Computed values

DFT-PBEsol run on YScAlN₃ (#44) finished: hole effective mass m_h* harmonically averaged over directions = 0.414 m_0